Computed values

[DFT (r2SCAN)] Sn3SiC4 (P-43m), neutral Sn-on-Si antisite, 32-atom cell, from the pure elements: formation energy = 1.73 eV
[DFT (PBE)] NaTlSb2Te4 (P-1), neutral Sb-site vacancy, 32-atom cell, from the pure elements (remark: doubtful: it includes the strain energy of another functional's geometry): formation energy = 1.59 eV
[DFT (r2SCAN)] strontium dialuminate (SrAl4O7) (C2/c), neutral Sr interstitial, 24-atom cell, from the pure elements (remark: doubtful: it includes the strain energy of another functional's geometry): formation energy = 2.51 eV
[LAK] Hf3ZrO8 (I-42m), neutral Zr interstitial, 24-atom cell, from the pure elements (remark: doubtful: it includes the strain energy of another functional's geometry): formation energy = 5.49 eV